Compound, Space group, Case, Theory, Remark, Result
OH-terminated α-quartz SiO2(0001) (9.7 geminal OH per nm²) after uptake of 5.6 HCl per nm², -, "reaction HCl(g) → HCl(surface, split or whole), 1.44 nm² cell", r2SCAN+rVV10, not checked against measurements, mean reaction energy (from zero up to this coverage) -0.34 eV; mean reaction energy (from 4.2 per nm² up to this coverage) -0.26 eV
silicon (100) surface in the 2×1 reconstruction with one fluorine atom at each end of every dimer, -, "etch step (*Si)2(*SiF)CF + F2(g) → (*Si)(*SiF)CF2 + *SiF (F2 breaking the C-Si back bond; C in place of the reacting Si atom), 1.18 nm² cell", r2SCAN+rVV10, -, zero-point correction to the reaction energy (from the separated reactants to the product) 0.10 eV
a-InGaZnO4 model prepared by cooling at 270 K/ps, -, "O atom (neighbours Zn at 1.93 Å (which has 4 O), Zn at 1.98 Å (5 O), Ga at 2.07 Å (6 O), In at 2.11 Å (6 O)), defect-free, quenched sample 1", LAK ΔSCF on r2SCAN geometries, not checked against measurements; a learned potential made the glass, core-level O 1s binding-energy shift (relative to its element's mean in the defect-free film) 0.54 eV
amorphous oxide with a metal composition of In:Ga:Zn = 3:2:1, -, "In atom (bonded to 5 O at 2.08 to 2.32 Å), defect-free, quenched sample 1", r2SCAN with semicore states, "such values missed their lab check, which had only other elements; a learned potential made the glass", quadrupole coupling C_Q of ¹¹⁵In -308 MHz
the gas-phase dissociative electron attachment e⁻ + RhCp(cod) → RhCp⁻ + cod, -, "cod: 1,5-cyclooctadiene", r2SCAN-D4//ωB97X-D3(BJ), not checked against measurements, thermochemical threshold energy at 0 K 3.14 eV
Ru adatom on B-precovered Ru(0001) (23.6 B/nm²), -, 1.02 nm² cell, rev-vdW-DF2, this method missed its lab check on clean surfaces; the layer has a lower arrangement that the search missed; the search may have missed a lower arrangement of the layer, formation energy (against Ru(s)) -0.27 eV; change in adsorption energy from the clean surface (positive if weaker) -1.61 eV
monoclinic hafnia, "P2_1/c, no. 14", "substitutional Fe on the Hf site, net spin 5 μB at charge -1 and 4 μB at charge -2", HISS, the host also self-traps holes; such values missed their lab check, emission width at 0 K (hole capture at charge -2) 0.57 eV
beta-Si3N4, P63/m, "Ge on Si's site, neutral, 1e20 defects/cm³", r2SCAN + T-matrix and Boltzmann transport, this method missed its lab check; this method makes the pure crystal's conductivity far too high, mean phonon-defect scattering rate from the force-constant change alone (2 THz) 0.051 ns⁻¹; mean phonon-defect scattering rate from the force-constant change alone (3 THz) 0.75 ns⁻¹; mean phonon-defect scattering rate from the force-constant change alone (4 THz) 1.1 ns⁻¹; mean phonon-defect scattering rate from the force-constant change alone (6 THz) 5.7 ns⁻¹; mean phonon-defect scattering rate from the force-constant change alone (8 THz) 30 ns⁻¹; mean phonon-defect scattering rate from the force-constant change alone (12 THz) 52 ns⁻¹